DFT results

r2SCAN gives hexagonal NbIrGa [P-6m2] a CIELAB lightness L* of 79, an a* coordinate in CIELAB color space of -4, a CIELAB yellow-blue coordinate b* of -4 and a chroma (C*ab) of 5.
r2SCAN predicts that tetragonal Co14IrPt [P4/mmm] has a formation energy of 0.0 eV atom⁻¹.
r²SCAN+rVV10 predicts that GaSeBr [Pmn21] has a principal EFG component Vzz at the Br site of 43.5 ×10²¹ V/m², a η of the EFG at Br of 0.06, a Br quadrupolar coupling constant CQ (absolute value) of 325 MHz and a Br NQR frequency ν_NQR (highest line) of 162 MHz.
r2SCAN predicts that trigonal Ba3Pt4In2Ga2 [P-3m1] has a CIELAB lightness L* of 81, an a* coordinate in CIELAB color space of -8, a CIELAB yellow-blue coordinate b* of 15 and a chroma (C*ab) of 17.